Computed values

- La₂AlGaO₆ (lanthanum aluminum gallium oxide) (No. 14): mBEEF (remark: doubtful: it includes the strain energy of another functional's geometry) energy relative to the composition-weighted average of LaGaO₃ and LaAlO₃ in their Pnma forms 3.479 meV per atom